First-principles data

Compound	Symmetry	Case	Method	δ(Sb) relative to InSb [mm/s]	Sb quadrupole interaction eQV_zz [mm/s]	Sb-site Vzz [×10²¹ V/m²]	Quadrupole asymmetry parameter for antimony
Mg2Pd9Sb	P4/mmm	Mössbauer hyperfine parameters of 121Sb	r2SCAN	0.21	-0.37	0.84	0.00
RbK2InSb2	Ibam	121Sb Mössbauer spectrum	r²SCAN+rVV10	0.42	10.47	-23.9	0.28
KSbO3	R-3	Mössbauer hyperfine parameters of 121Sb	r2SCAN	7.73	-0.91	2.07	0.00
Ag3SbF12	P-1	Mössbauer hyperfine parameters of 121Sb	r2SCAN	9.81	2.46	-5.61	0.53